Simulation summary

| Crystal | Space group | Case | Theory | Remark | ΔE_sub [eV] |
|---|---|---|---|---|---|
| orthorhombic CuInCrS4 | Imma, #74 | substitutional Ag on the Cu site, 1/4 substitution | MACE-MPA-0 (machine-learned potential) | - | 0.47 |
| cubic KNbO3 | Fd-3m, #227 | substitutional Rb on the K site, 1/8 substitution | GGA-PBEsol | - | 0.12 |
| Cr2WMoC4 | Pmm2 | Mn substituting for Cr (site 2 of 2), 1 in 8 | HSE06 hybrid DFT | doubtful: it includes the strain energy of another functional's geometry | 1.10 |
| β-ZrSi | Cmcm, #63 | substitutional Ga on the Si site, 1/12 substitution | r2SCAN meta-GGA | - | 0.26 |
| NbMoS2Se2 | - | substitutional P on the S site (next to 1 Mo and 2 Nb) in a sheet, 1/12 substitution | r2SCAN meta-GGA | - | 1.96 |
| tetragonal CaZn4Ge3 | P4/mmm, #123 | substitutional Al on the Ge site (5-fold site), 1/12 substitution | GGA-PBEsol | - | 0.16 |
| orthorhombic Ce2Si7 | Cmmm, #65 | substitutional Sn on the Si site (4-fold site), 1/28 substitution | SCAN | doubtful: it includes the strain energy of another functional's geometry | 0.77 |
| orthorhombic ordered In0.5Ga0.5P0.5Sb0.5 | I212121, #24 | substitutional As on the P site, 1/8 substitution | HSE06 hybrid DFT | doubtful: it includes the strain energy of another functional's geometry | -0.06 |
| HfZrCN | I-4m2 | P substituting for C, 1 in 8 | AM05 | doubtful: it includes the strain energy of another functional's geometry | 1.24 |
| tetragonal ZrNi2Si2 | I4/mmm, #139 | substitutional Ru on the Si site, 1/10 substitution | r2SCAN meta-GGA | - | 2.68 |
| monoclinic ScInTe3 | Cc, #9 | substitutional Y on the Sc site, 1/6 substitution | PET-OMat-S (machine-learned potential) | doubtful: it includes the strain energy of another functional's geometry | -0.49 |
| SnGeSe2 | P3m1 | Bi substituting for Ge (site 2 of 3), 1 in 9 | DFT-LDA | doubtful: it includes the strain energy of another functional's geometry | 0.29 |
| tetragonal Fe3Al | P4/mmm, #123 | substitutional Cu on the Fe site (next to 4 Al and 10 Fe), 1/24 substitution | GGA-PBEsol | - | 0.08 |
| tetragonal In5Al2As7 | I-4m2, #119 | substitutional Hg on the In site (site 1 of 3), 1/10 substitution | HSE06 hybrid DFT | doubtful: it includes the strain energy of another functional's geometry | 1.55 |
| rhombohedral Cs3TeO3F3 | R3, #146 | substitutional S on the F site, 1/9 substitution | r2SCAN meta-GGA | - | 4.78 |
| tetragonal Ti3MnRh2 | P4/mmm, #123 | substitutional W on the Ti site (14-fold site), 1/12 substitution | DFT-LDA | doubtful: it includes the strain energy of another functional's geometry | 1.59 |
| ScOBr | - | substitutional Ti on the Sc site in a sheet, 1/8 substitution | GGA-PBEsol | - | 2.28 |
| BaAgBi | P63/mmc | La substituting for Ba, 1 in 8 | HSE06 hybrid DFT | doubtful: it includes the strain energy of another functional's geometry | 0.64 |
| tetragonal BaSrMn2O5 | P4/mmm, #123 | substitutional Ti on the Mn site, 1/8 substitution | r2SCAN meta-GGA | not the ground state | -4.02 |
| orthorhombic Sc4In3N7 | Imm2, #44 | substitutional Pb on the In site (site 3 of 3), 1/6 substitution | HSE06 hybrid DFT | doubtful: it includes the strain energy of another functional's geometry | 2.90 |
| scheelite-type LuVO4 | I41/a | Sr substituting for Lu, 1 in 4 | WC | doubtful: it includes the strain energy of another functional's geometry | 3.67 |
| monoclinic ordered Sc0.875Ga0.125N | C2/m, #12 | substitutional C on the N site (site 2 of 4), 1/24 substitution | SevenNet-l3i5 (machine-learned potential) | - | 2.99 |
| orthorhombic YCu3Ga2 | Cmmm, #65 | substitutional Zn on the Cu site (8-fold site), 1/18 substitution | r2SCAN+SOC | doubtful: it includes the strain energy of another functional's geometry | -0.13 |
| Zr3AlC2 MAX phase | P63/mmc, #194 | substitutional Ca on the Zr site (6-fold site), 1/18 substitution | PET-MAD-S 1.6 (machine-learned potential) | - | 3.27 |
| tetragonal PtPdAgAl | P4mm, #99 | substitutional Ge on the Al site, 1/8 substitution | GGA-PBEsol | - | 1.44 |
| Ti2GaN | P63/mmc | Pb substituting for Ti, 1 in 16 | r2SCAN meta-GGA | - | 5.28 |
| cubic Cr | Im-3m, #229 | Y at a substitutional site, 1/32 substitution | DFT-LDA | - | 3.47 |
| trigonal Hf6VBi2 | P31m, #157 | substitutional Cd on the Bi site, 1/6 substitution | r2SCAN meta-GGA | - | 0.79 |
| hexagonal SrTa4O11 | P6322, #182 | substitutional Fe on the Ta site (site 2 of 2), 1/8 substitution | HSE06 hybrid DFT | doubtful | 8.90 |
| orthorhombic Li2B2S5 | Cmcm, #63 | substitutional Ge on the B site, 1/8 substitution | GGA-PBEsol | - | 1.61 |
| tetragonal SrCaGe | P4/nmm, #129 | substitutional Y on the Ca site, 1/8 substitution | r2SCAN meta-GGA | - | 0.19 |
| tetragonal Ca2Pt4Al3Si | P-4m2, #115 | substitutional Sn on the Al site (5-fold site), 1/12 substitution | HSE06 hybrid DFT | - | 0.94 |